{"formula": "Ag3Pb(PO4)2", "sg": "C2/m", "xc": "r2SCAN", "largest atomic moment [μB]": 0.41, "magnetisation [T]": 0.00, "lead of parallel spins over the best other order [meV per magnetic atom]": -25}
{"formula": "Li3PdZn2", "sg": "P4/mmm, No. 123", "case": "NSP calculation", "xc": "r2SCAN", "density [g/cm³]": 4.48, "cohesive energy [eV/atom]": 2.21, "states at Fermi level [per eV per atom]": 0.37}
{"formula": "YAgO2", "sg": "R-3m, No. 166", "xc": "r²SCANh", "calculated band gap [eV]": 3.64}
{"formula": "CsAu3Se2", "sg": "P-3m1", "xc": "HSE06", "calculated least direct gap [eV]": 2.65}
{"formula": "CsZn2(BO3)F2", "sg": "R32", "xc": "r²SCAN+rVV10", "shear modulus [GPa]": 16, "Young's modulus [GPa]": 41}
{"formula": "Ra2MgCl6", "sg": "Fm-3m, No. 225", "xc": "r²SCAN+rVV10", "net moment [μB per atom]": 0.00}
{"formula": "AgBS2", "sg": "I-42d, No. 122", "xc": "PBEsol, at 300 K with vibrations", "volume at 300 K with vibrations by PBEsol [Å³ per atom]": 15.84}
{"formula": "Cu2NiAlO4", "sg": "P2/m, No. 10", "xc": "r²SCAN+U", "net moment [μB per atom]": 0.12}
{"formula": "LiSrP7", "sg": "P213, No. 198", "xc": "r²SCANh", "net moment [μB per atom]": 0.00}
{"formula": "Ti3Mo", "sg": "Fm-3m, No. 225", "xc": "PBE", "volume [Å³ per atom]": 16.6}
{"formula": "LiAlSeBr2", "sg": "Cc, No. 9", "xc": "G0W0 with the Bethe-Salpeter equation (from r²SCAN)", "calculated optical gap by G0W0 and the Bethe-Salpeter equation [eV]": 5.07, "energy of the lowest direct exciton by G0W0 and the Bethe-Salpeter equation [eV]": 5.07, "calculated binding energy of the exciton that the optical gap counts [eV]": 0.73}
{"formula": "NaYF4", "sg": "I41/amd", "lab value": "NaYF4 (β, fluorite structure, Fm-3m): density 3.87 g/cm³ (298 K)", "xc": "r2SCAN", "density [g/cm³]": 3.99, "energy above competing phases [meV/atom]": 18, "cohesive energy [eV/atom]": 5.44}
{"formula": "Tm2Ag5In", "sg": "R-3m, No. 166", "xc": "PBE", "shear modulus [GPa]": 13.3, "Young's modulus [GPa]": 38}
{"formula": "Ba3Ga2O5Cl2", "sg": "I4/mmm, No. 139", "xc": "HSE06", "calculated band gap [eV]": 2.73}
{"formula": "SrMnAs2", "sg": "Imm2, No. 44", "xc": "r2SCAN", "density [g/cm³]": 5.19, "energy above competing phases [meV/atom]": -11, "cohesive energy [eV/atom]": 3.63, "states at Fermi level [per eV per atom]": 0.04}
{"formula": "spinel ZnCo2O4", "xc": "r2SCAN", "energy of formation [eV per atom]": -1.50}
{"formula": "MoCl2F", "sg": "C2/m", "xc": "r²SCAN+rVV10", "volume [Å³ per atom]": 20.2}
{"formula": "TiSi2S4Cl3", "sg": "Pmma", "xc": "r2SCAN", "energy of formation [eV per atom]": -1.21}
{"formula": "CaNbF6", "sg": "Fm-3m", "xc": "r2SCAN", "largest atomic moment [μB]": 0.48}
{"formula": "SrLaCoFeO6", "sg": "P21/m, No. 11", "xc": "r²SCAN+U", "volume [Å³ per atom]": 11.4}
{"formula": "EuNb2Si2C", "sg": "P4/mmm, No. 123", "xc": "r2SCAN", "shear modulus [GPa]": 82.2, "Young's modulus [GPa]": 207}
{"formula": "Mg2HgF6", "sg": "P-31m, No. 162", "xc": "r2SCAN", "volume [Å³ per atom]": 12.7}
{"formula": "Rh2O3(II)-type Fe2O3", "sg": "Pbcn, No. 60", "lab value": "Fe2O3 (corundum, R-3c): smallest direct gap 2.58 eV (photoelectrochemical spectral response); Fe2O3 (hexagonal, R-3c): density 5.25 g/cm³ (298 K)", "xc": "HSE06", "calculated least direct gap [eV]": 3.17, "density [g/cm³]": 5.43, "energy above competing phases [meV/atom]": 66}
{"formula": "Bi3Sb", "sg": "Pnma, No. 62", "case": "orbitals: Bi Sb", "xc": "r²SCAN+D4", "exfoliation energy [meV/Å²]": 29.6, "share of Bi s at the top of a free layer's filled states [%]": 12, "share of Bi p at the top of a free layer's filled states [%]": 34, "share of Sb s at the top of a free layer's filled states [%]": 0.0, "share of Sb p at the top of a free layer's filled states [%]": 52, "share of Bi s at the bottom of a free layer's empty states [%]": 6}